Computed values

With DFT-r2SCAN, we obtain for the (10-14) face of alpha-AlF3 (R-3c, No. 167) (top layer F, then AlF, from the bulk band edges) an ionization potential (IP) of 12.95 eV. With r²SCAN+rVV10, we obtain for the (011) face of BaAs2 (Pc, No. 7) (top layer As, then As, from the bulk band edges) an ionization potential (IP) of 3.65 eV. With DFT-r2SCAN, we obtain for the (001) face of BaTi2O5 (C2/m, No. 12) (top layer half a layer of Ba, then O, from the bulk band edges) an ionization potential (IP) of 4.48 eV. Calculations on the (10-2) face of BaVO2(PO4) (P21/c, No. 14) (top layer O, then O, from the bulk band edges) with DFT-HSE06 yield an ionization potential (IP) of 8.00 eV. With DFT-HSE06, we obtain for the (100) face of ordered Ba0.5Sr0.5CuSF (P4mm, No. 99) (top layer SrCuSF, then BaCuSF, from the bulk band edges) an ionization potential (IP) of 4.26 eV. With r²SCAN+U, we obtain for the (10-10) surface of FeAl2F9 (P-3m1) (ending in half a plane of F over AlF, 2 F and FeF, from the bulk band edges) an ionization potential (IP) of 11.40 eV. With r²SCAN+rVV10, we obtain for the (101) face of KTlBr4 (Pnna, No. 52) (top layer K, then Br, from the bulk band edges) an ionization potential (IP) of 6.37 eV. Calculations on the (001) face of LiHSeO3 (P212121, No. 19) (top layer O, then H, from the bulk band edges) with DFT-HSE06 yield an ionization potential (IP) of 7.34 eV. With DFT-r2SCAN, we obtain for the (101) face of Hf2Pd2InBi (I-42d, No. 122) (top layer HfBi, then Pd and HfIn, from the bulk band edges) an ionization potential (IP) of 4.09 eV. With DFT-r2SCAN, we obtain for the (01-11) face of La6Ti3S14 (P3, No. 143) (top layer LaS, then LaS and S, from the bulk band edges) an ionization potential (IP) of 2.94 eV. Calculations on the (11-20) face of NiInGaF6 (P312, No. 149) (top layer F, then F and F, from the bulk band edges) with DFT-HSE06 yield an ionization potential (IP) of 7.01 eV. Calculations on the (110) face of spinel Lu2CdS4 (top layer half a layer of Lu, then S, from the bulk band edges) with DFT-r2SCAN yield an ionization potential (IP) of 5.52 eV. With DFT-r2SCAN, we obtain for the (100) face of SrSnF6 (Fm-3m, No. 225) (top layer F, then SrSnF4, from the bulk band edges) an ionization potential (IP) of 10.16 eV. With r²SCAN+rVV10, we obtain for the (110) face of ordered Cd0.75Zn0.25Te (I-42m, No. 121) (top layer CdZnTe2, then Te, from the bulk band edges) an ionization potential (IP) of 5.51 eV. With DFT-HSE06, we obtain for the (010) face of BaIr2Si9 (C2/c, No. 15) (top layer half a layer of Si, then Ba, from the bulk band edges) an ionization potential (IP) of 4.91 eV. Calculations on the (010) surface of SrAl2SiO3N2 (P212121) (ending in N (out of AlN) over Al (out of AlN), Sr, O, AlON, SiO, SiO, AlON, O, Sr, AlN, AlN and Sr, from the bulk band edges) with DFT-HSE06 yield an ionization potential (IP) of 6.41 eV.